transition-state theory on RPBE//r2SCAN+rVV10 predicts that the ligand transfer Cl* + CF3COOH → CF3COO* + HCl, which hands CF3COO to a top Mg atom (originally bonded to 5 Cl) on MgCl₂(101̄4) (surface area of 1.56 nm² per cell) (remark: r2SCAN+rVV10 missed its lab check on barriers; a lower path may exist) has a log10 of the rate of passing over the activation barrier in s⁻¹ per available site, gas reactant at 1 Torr, 150 °C of -4.2, a log10 of the rate of passing over the activation barrier in s⁻¹ per available site, gas reactant at 1 Torr, 250 °C of -3.5, a log10 of the rate of passing over the activation barrier in s⁻¹ per available site, gas reactant at 1 Torr, 350 °C of -2.9, a log10 of the kinetic constant in s⁻¹ for the adsorbed molecule passing over the barrier at 150 °C of 4.0, a log10 of the kinetic constant in s⁻¹ for the adsorbed molecule passing over the barrier at 250 °C of 5.6 and a log10 of the kinetic constant in s⁻¹ for the adsorbed molecule passing over the barrier at 350 °C of 6.7.
rev-vdW-DF2 predicts that Si₂H₆* → SiH₃SiH₂* + H* on the Ni-terminated (100) surface of δ-Ni₂Si (b < a < c setting) with 2.9 PF₃/nm² preadsorbed (in-plane cell area 1.05 nm²) (remark: not checked against measurements; the layer rearranges into a higher form than its reference, and a lower one may exist; it may split as it lands) has a reaction energy at infinite separation of the adsorbed species of -0.17 eV.
r2SCAN meta-GGA gives HfSi₂ (space group Cmcm, orthorhombic) (C49 phase (c < a < b setting), (010)[001] shear, remaining stress components relaxed to zero) a Cauchy shear stress at 1.4% shear strain of 1.58 GPa, a Cauchy shear stress at 3.5% shear strain of 3.94 GPa, a Cauchy shear stress at 7% shear strain of 7.82 GPa, a Cauchy shear stress at 10.5% shear strain of 11.4 GPa, a Cauchy shear stress at 14% shear strain of 14.3 GPa and a Cauchy shear stress at 17.5% shear strain of 15.5 GPa.
HSE06 hybrid DFT gives Hg_Al in alpha-Al₂O₃ (space group R3̄c, rhombohedral) (charge 0, spin 1/2, about C1 symmetry, nucleus: Hg with 6 O at 2.05 to 2.31 Å, part of the defect, 2.2 Å from the atom with the most spin) a spin density integrated over the atom's Voronoi cell of 0.243 electrons, a PAW-sphere s spin population of the atom of -0.022 electrons, an atomic p spin population ρp (PAW sphere) of -0.015 electrons and a d-orbital spin population in the atom's PAW sphere of 0.262 electrons.
LAK on r2SCAN geometries predicts that an O atom (bonded to 3 In; 3.85 Å from the defect) at an O vacancy (charge 0; the missing O was bonded to 3 In; nearest metals In at 1.9 Å, In at 2.0 Å, In at 2.3 Å, In at 2.5 Å and In at 3.4 Å) in In₂O₃ with an amorphous structure (remark: such values missed their lab check; a learned potential made the glass; it may ionize in a larger cell; includes a lasting rearrangement of the glass) has a ¹⁷O quadrupole coupling constant (C_Q) of 3.54 MHz.
transition-state theory on rev-vdW-DF2 with r2SCAN+rVV10's prefactor gives a single Ge adatom on bare ZrN(100) (remark: the same calculation in r2SCAN+rVV10 missed its lab check on barriers; the program warned about an electronic state) a jump rate per path along the easiest diffusion direction at 25 °C of 4.1e-12 s⁻¹, a jump rate per path along the easiest diffusion direction at 100 °C of 2.7e-07 s⁻¹, a jump rate per path along the easiest diffusion direction at 250 °C of 0.087 s⁻¹ and a jump rate per path along the easiest diffusion direction at 400 °C of 97 s⁻¹.
harmonic transition-state theory on rev-vdW-DF2 predicts that the reaction Rh(hfac)(CO)2* → Rh(hfac)(CO)* + CO* on Rh(211) precovered with 5.6 Al per nm² (1.78 nm² cell, hfac: hexafluoroacetylacetonate) (remark: this method missed its lab check on clean surfaces' barriers; may be too fast, as any rise to the separated fragments isn't counted) has a reactive sticking coefficient at 300 °C (log10) of 0.0.
r2SCAN+rVV10 predicts that the reaction Si-O + H2S → Si-SH + H-O of one molecule with one Si-O bond in amorphous-phase HfSiO₄ (at one 1.61 Å bond picked for a low transition state and for a low product, with the attacked Si bonded to 4 O, and the leaving O to 1 Si and 1 Hf at an angle of 137° to the bond, before the molecule comes) (remark: a learned potential made the glass) has a net Bader charge of the silicon atom under attack of 3.24 e and a QTAIM charge of the leaving O atom of -1.46 e.
HSE06 on r2SCAN geometries predicts that an O atom (bonded to 3 In and 1 Ga at 1.89 to 2.37 Å) in amorphous 3:2:1 indium-gallium-zinc oxide (quenched, defect-free, sample ID 7) (remark: such values missed their lab check; a learned potential made the glass) has a ¹⁷O quadrupole coupling constant (C_Q) of 3.86 MHz.
BEEF-vdW on rescaled rev-vdW-DF2 geometries gives F penetration into CoSi₂(110) (Co/Si termination) (9.9 F/nm² adlayer (8/cell), weakest-bound atom, subsurface ≤ 2.15 Å deep → 2.15–4.3 Å deep, most stable site of each range, rest on the surface) (remark: not checked against measurements; the shallow and deep sites lie at nearly one depth; the layer reconstructs the surface, and other reconstructions may be lower) a zero-point-exclusive overall barrier height of 0.56 eV.
r2SCAN meta-GGA gives the Li_Al–Vac_N pair in wurtzite AlN (charge state -1) (remark: such values missed their lab check) a mean N 1s BE shift vs. defect-free bulk in the initial-state approximation (2 atoms 2.5 Å from the defect centre, lower-valued of 2 groups at this distance) of -1.55 eV, a N 1s BE(defective) − BE(pristine), initial state only, single atom, higher-valued of 2 kinds of site at 2.5 Å from the defect centre of -1.43 eV, an initial-state chemical shift of the nitrogen 1s binding energy for one atom 2.9 Å from the centre of the defect, referenced to the perfect lattice of -0.31 eV and an initial-state N 1s core-level binding-energy shift relative to the perfect crystal, averaged over 2 atoms 3.2 Å from the defect center of -0.24 eV.
RPBE at r2SCAN's lattice gives B on Si's site next to Ga on Si's site in 4H-SiC (space group P63mc) (4H polytype, charge -1, C1 symmetry, local vibrational mode: the 3rd highest of 3, in a phonon gap) (remark: its lab check passed, but had no case like this) a harmonic vibrational frequency (96-site supercell, single k-point) of 656 cm⁻¹.
RPBE//rev-vdW-DF2 predicts that the reaction CH₃CH* → CH₃* + CH* on Al-terminated D0₂₃-ZrAl₃(110) has a forward activation barrier from the adsorbed reactant of 1.93 eV.
r2SCAN on HSE06 geometries gives the Al_Hf–La_Hf pair in HfZrO₄ (space group Pc, monoclinic) (polar orthorhombic phase, Hf and Zr in alternate (001) planes, charge -1, spin 1/2, about C1 symmetry, nucleus: Hf with 7 O at 2.08 to 2.20 Å, 3.55 Å from the atom with the most spin) (remark: this charge is never the stable one; the isotropic part lacks core polarization) a ¹⁷⁷Hf Fermi contact hyperfine interaction of -12.5 MHz and a dipolar ¹⁷⁷Hf hyperfine coupling constant T (A∥ = a_iso + 2T) of 0.30 MHz.
HSE06//r2SCAN+rVV10 gives the removal of one surface atom as GaF(g) on bare GaAs(110) following fluorine adsorption, 4.4 × 10¹⁴ cm⁻² F added (surface area of 1.35 nm² per cell) (remark: not checked against measurements; a rebuilt layer, which a real surface needn't reach; an upper bound) a lowest removal energy found among the sites, with any ligands supplied by the surface of 2.94 eV.
BEEF-vdW on rescaled rev-vdW-DF2 geometries predicts that Cl migration toward the Co/Si-terminated (100) face of CoSi from just beneath it (Cl coverage 1.3 nm⁻², outward, lowest-energy site at 2.15–4.3 Å depth → lowest-energy surface site) (remark: not checked against measurements; metastable, as a structure with a displaced host atom lies over 1 eV lower; a lower route may have been missed; the saddle leads to a state with a displaced host atom; not the effective barrier, as the route passes a lower minimum that would trap the atom) has an ETS − EIS without zero-point energy of 0.09 eV.
r2SCAN+rVV10 gives a parallel bilayer of CdI2-type ZnCl2 on PtS2 in AbC BcA stacking (sites lettered from the bottom, anions in capitals, strained to a common lattice) (remark: not checked against measurements) a theoretical E_gap of 2.01 eV.
HSE06 (partly with r2SCAN force constants) + T-matrix and Boltzmann transport gives Sr_In in zinc-blende InP (space group F4̄3m, cubic) (defect charge -1, carrier-phonon scattering not included) (remark: the same calculation in r2SCAN missed its lab check on dopants that give free carriers; the defect's scattering is probably a little low) a number density of defects degrading the 300 K lattice thermal conductivity by 10% of 6.1e+17 cm⁻³ and a number density of defects degrading the 300 K lattice thermal conductivity by 50% of 2.3e+19 cm⁻³.
ωB97M-V//r2SCAN+rVV10 predicts that MeOH adsorbed on bare Ge(111), with adatoms and rest atoms (2×2) (not dissociated, surface concentration 0.60E14 cm-2) (remark: the same calculation in r2SCAN+rVV10 missed its lab check) has an Ead (negative values indicate attraction to the surface) of -0.40 eV.
r2SCAN molecular dynamics predicts that one impact of a neutral 25 eV Ar atom on Si(100)-(2×1), with one OH and one H on each dimer, and every OH on the same side of the row, after 3.4 exchanges per nm² of OH for Cl (incidence along the surface normal, impact parameter 1.39 Å with respect to Cl at height 1.9 Å and 1.74 Å with respect to Si at depth 0.1 Å, surface temperature 0 K, depth counted downward from the top host atom) (remark: one trajectory, not a mean) has a nearest-neighbor distance of the projectile at t = 40.7 fs of 2.25 Å, a nearest-neighbor distance of the projectile at t = 89.3 fs of 2.28 Å, a nearest-neighbor distance of the projectile at t = 242.2 fs of 2.78 Å, a nearest-neighbor distance of the projectile at t = 384.9 fs of 2.90 Å and a nearest-neighbor distance of the projectile at t = 521.5 fs of 3.49 Å.
r2SCAN meta-GGA gives the Sr_Hf–Hᵢ pair in polar orthorhombic HfO₂ (space group Pca2₁, orthorhombic) (charge -3, C1 symmetry, local vibrational mode: the 3rd highest of 3) a harm. freq. of 1147 cm⁻¹ and a harmonic LVM frequency ω after D-for-H substitution at the defect of 852 cm⁻¹.
r2SCAN on HSE06 geometries predicts that Cd_C in C (space group Fd3̄m, cubic) (charge 0, spin 1, about C3v symmetry, nucleus: C with 4 C at 1.51 to 1.55 Å, 2.28 Å from the atom with the most spin, mean of 3 alike) has a spin density integrated over the atom's Voronoi cell of 0.029 electrons.
PBEsol on r2SCAN+rVV10 geometries gives an isolated slab with 3 metal-atom layers built from bulk ferroelectric Pca21 ZrO₂ in the (001) orientation (polar c axis, bare surfaces) (remark: not checked against measurements; includes the effect of the field from its faces' net charge; it may have no barrier to the lower form; only metastable) a surface excess energy per unit area relative to the parent crystal, averaged over both sides of 2.072 J/m^2 and an excess energy over the monoclinic bulk crystal (space group P21/c) of 1202.9 meV per cation.
r2SCAN meta-GGA gives the B_Mg–Ga_Mg pair in B1 MgO (charge +2, Cs symmetry, local vibrational mode: the 4th highest of 4) a mode kinetic energy fraction on the defect B of 0.57, a kinetic energy distribution (KED) fraction for the most strongly contributing of 3 O atoms located 1.41 Å from the defect B of 0.08, a KE(O)/KE(mode) for O at 1.41 Å from defect B (2nd highest ratio of 3 such atoms) of 0.08, a proportion of the vibrational mode's kinetic energy carried by an O neighbour 1.41 Å away from the B of the defect (3rd greatest share of 3 such neighbours) of 0.08 and a displacement angle θ relative to ⟨111⟩ (defect B) of 0 degrees.